First-principles data

At the LDA level, ordered Sb2Se0.5S0.5 in P-3m1 shows an average DOS within approximately ±0.4 eV of the Fermi level of 0.499 states/eV per atom.
According to LDA, rock-salt cadmium oxide (+1.6% biaxial strain in the (001) plane, other dimensions held) has an average DOS within approximately ±0.2 eV of the Fermi level of 0.248 states/eV per atom, an average electron speed at the Fermi level of 2.234 10⁵ m/s, an energy relative to the unstrained structure of 7.061 meV per atom and an average in-plane normal stress (+ tensile, − compressive) of 5.354 GPa.
At the rev-vdW-DF2 level, Sn4Cu2Au in C2/m shows an average DOS within approximately ±0.2 eV of the Fermi level of 0.376 states/eV per atom.
At the PBEsol level, Cu2Fe5Pd in Imm2 shows an average DOS within approximately ±0.2 eV of the Fermi level of 0.898 states/eV per atom, a spin polarisation of the electronic states near the Fermi level of -54.08 % and a maximum local spin moment of 2.646 Bohr magnetons.
According to r²SCAN+rVV10, Mo2O2ICl7 in P1 (+1.5% biaxial strain in the (100) plane) has a cell volume per atom of 24.7 Å³/atom.
According to HSE06, Zn2Cr4CN in P-3m1 has a cell volume per atom of 10.7 Å³/atom.
According to r2SCAN, HgBe4S2Te3 in R3m has a cell volume per atom of 21.4 Å³/atom.
At the r2SCAN level, Zn3Au5PdMg3 in Imm2 (+0.5% uniaxial strain along [100]) shows a lattice parameter along the a axis of 4.492 Å, a unit-cell edge length b of 13.44 Å, a c of 6.425 Å, a ρ of 11.65 g/cc, a ⟨dNN⟩ of 2.722 Å and a shortest center-to-vertex distance in the Pd coordination polyhedron of 2.703 Å.
At the AM05 level, HfYNO2 in I212121 shows an orientationally averaged effective hole mass (harmonic average) of 0.992 mₑ.
At the HSE06 level, copper metavanadate in P-1 (+2% uniaxial strain along [001]) shows a d_max from O to its first coordination shell of 1.991 Å.
At the HSE06 level, WMg3N4 in C2/m shows a cell volume per atom of 12.1 Å³/atom.
At the PET-OMat-S (machine-learned potential) level, MoVNb3C5 in Cm shows a compression modulus of 284 GPa.
According to optPBE-vdW, CoRuSc4 in P4/mmm has a cell volume per atom of 19.5 Å³/atom.
According to PET-OMat-S (machine-learned potential), Mo2Co4TiTa in P-4m2 has a compression modulus of 189 GPa.
According to SevenNet-0+D3(BJ) (machine-learned potential), GeAs2O7 in P63/m has a ΔEf of -1.30 eV atom⁻¹.
At the PBEsol level, AuHg2AlSe4 in I-42m shows a cell volume per atom of 26.4 Å³/atom.